Co$_4$B$_6$O$_{13}$ (space group I-43m), (100) face, top layer half a plane of B, then 2 Co, from the bulk band edges by r²SCAN+U -> conduction band minimum below the vacuum level 3.8 eV
Sr3MnSn2O9 (space group P-3m1), (10-12) surface, ending in half a plane of O over Sr3MnSn2O3, from the bulk band edges by r²SCAN+U -> conduction band minimum below the vacuum level 5.2 eV
Ho2CF2 (space group P-3m1), (0001) surface, ending in F over Ho, from the bulk band edges by DFT-HSE06 (remark: 4f levels left out) -> conduction band minimum below the vacuum level 2.4 eV
CaMnP2O7 (space group P-1), (010) surface, ending in 3 O over Ca, from the bulk band edges by DFT-HSE06 -> conduction band minimum below the vacuum level 1.7 eV
WSi$_2$O$_6$ (space group C2/c), (100) face, top layer O, then W, from the bulk band edges by r²SCAN+U -> conduction band minimum below the vacuum level 3.7 eV
tetragonal LaOF (space group P4/nmm), (100) surface, ending in LaOF over LaOF, from the bulk band edges by DFT-r2SCAN -> conduction band minimum below the vacuum level 0.0 eV
banalsite (Na$_2$BaAl$_4$Si$_4$O$_{16}$) (space group Iba2), (100) face, top layer O (out of AlO$_3$), then Si, AlO$_2$ (out of AlO$_3$) and 2 O, from the bulk band edges by DFT-r2SCAN -> conduction band minimum below the vacuum level 2.9 eV
InAsSe (space group Pnma), (001) face, top layer Se, then In, from the bulk band edges by r²SCAN+rVV10 -> conduction band minimum below the vacuum level 4.4 eV
AgCuCdSiTe$_4$ (space group I-4), (103) face, top layer Ag, then Te, from the bulk band edges by DFT-HSE06 -> conduction band minimum below the vacuum level 4.1 eV
MnCrF4 (space group P21/c), (001) surface, ending in F over F and MnCr, from the bulk band edges by r²SCAN+U -> conduction band minimum below the vacuum level 2.8 eV
SrGeWO6 (space group P312), (11-20) surface, ending in half a plane of O over half a plane of O and O, from the bulk band edges by DFT-r2SCAN -> conduction band minimum below the vacuum level 5.3 eV
Ca3MgTe4 (space group Cmmm), (201) surface, ending in Te over Ca3MgTe2, from the bulk band edges by DFT-HSE06 -> conduction band minimum below the vacuum level 2.7 eV
Cu$_2$Al$_2$Te$_3$Se (space group C2), (110) face, top layer Te, then Al, from the bulk band edges by r²SCAN+rVV10 -> conduction band minimum below the vacuum level 3.8 eV
Sn$_5$Se$_4$ (space group P2$_1$/c), (001) face, top layer Sn, then Se, from the bulk band edges by r²SCAN+rVV10 -> conduction band minimum below the vacuum level 4.6 eV
Nb$_2$O$_3$ (space group R-3), (01-12) face, top layer NbO (out of NbO$_2$), then O (out of NbO$_2$) and NbO, from the bulk band edges by DFT-r2SCAN -> conduction band minimum below the vacuum level 3.1 eV
Sm$_2$O$_2$Se (space group P-3m1), (01-11) face, top layer O, then Sm, from the bulk band edges by DFT-HSE06 (remark: 4f levels left out) -> conduction band minimum below the vacuum level 2.3 eV
RbMnO$_2$ (space group P-1), (110) face, top layer Rb, then Rb, from the bulk band edges by r²SCAN+U -> conduction band minimum below the vacuum level -0.4 eV
K$_3$CaHP$_2$O$_8$ (space group C2/m), (11-1) face, top layer half a plane of K, then O, from the bulk band edges by DFT-HSE06 -> conduction band minimum below the vacuum level -1.0 eV
La$_2$FeAlO$_6$ (space group R-3), (10-11) face, top layer O, then half a plane of Al and LaO, from the bulk band edges by r²SCAN+U -> conduction band minimum below the vacuum level 3.6 eV
kermesite (Sb$_2$OS$_2$) (space group P-1), (1-10) face, top layer S, then half a plane of Sb, SbO and S, from the bulk band edges by r²SCAN+rVV10 -> conduction band minimum below the vacuum level 4.4 eV
CdBeO$_2$ (space group I-42d), (102) face, top layer O, then Cd$_2$Be$_2$O$_2$, from the bulk band edges by DFT-HSE06 -> conduction band minimum below the vacuum level 4.1 eV
CdZnGe$_2$As$_4$ (space group I-4), (110) face, top layer As, then ZnGe, from the bulk band edges by DFT-HSE06 -> conduction band minimum below the vacuum level 4.5 eV
BaSn$_3$O$_4$ (space group P-62c), (21-30) face, top layer Sn, then Sn, SnO$_2$ (out of Sn$_2$O$_2$) and 2 O, from the bulk band edges by DFT-r2SCAN -> conduction band minimum below the vacuum level 2.9 eV
La$_3$Si$_6$N$_{11}$ (space group P4bm), (111) face, top layer La, then 2 N, from the bulk band edges by DFT-r2SCAN -> conduction band minimum below the vacuum level 0.3 eV